First-principles data

[DFT (r2SCAN)] Y2ZrP3 [I4/mmm]: mean atomic volume = 21.2 Å³/atom
[PET-MAD-S 1.6+D3(BJ) (machine-learned potential)] TeAsCl [P63mc], -2.4% uniaxial strain along [1-100] (remark: without LO-TO splitting): highest Γ-point phonon frequency = 273 cm⁻¹
[hybrid DFT (HSE06)] FrAuSe [#63]: theoretical VBM–CBM gap = 2.43 eV
[DFT (r2SCAN)] Cd4MgS4Se [R3m], +2.4% biaxial strain in the (11-20) plane: mean atomic volume = 26.1 Å³/atom
[DFT-PBEsol] CsK₂Rb₂F₅ [#12], -2% uniaxial strain along [001]: static k value = 7.6
[PBEsol+SOC] CoAu2CuSn2 [Immm], -1.5% uniaxial strain along [100] (remark: not the ground state): DOS within ~0.2 eV of EF = 0.615 states/eV per atom, largest local magnetic moment (spin contribution) = 0.788 μB, maximum on-site orbital magnetic moment (absolute value) = 0.097 μB
[DFT-PBEsol] Ge₅Sn [#164] (remark: doubtful; metallic, and in good metals electrons carry most of the heat; the lattice part leaves out scattering by electrons, so may be too high): c-axis κ_lat at 300 K = 12.78 W/m·K
[r2SCANh] InGa₃P₃Sb [#160], -0.5% biaxial strain in the (0001) plane: theoretical VBM–CBM gap = 0.51 eV